Simulation summary

Task: estimate the r²SCAN result for an unsupported 0.87-nm-thick nanosheet with (111) faces, made of TiSi₂ (Fddd, orthorhombic) (shortest axis a, longest axis c, slab of 14 atomic planes terminated by Si on both sides, cut 0.28 Å above the next Si plane, top face carrying an ordered O layer at 4.4 atoms nm⁻², at 300 K with current in the [11̄0] direction, resolved by projection onto atom-centred spheres) (remark: partly reconstructed from the ideal cut).
Answer: fraction of the ballistic conductance carried by layer 12 from the top (Si) 3.2 %, fraction of the ballistic conductance carried by layer 13 from the top (Si) 4.3 % and fraction of the ballistic conductance carried by layer 14 from the top (Si) 3.3 %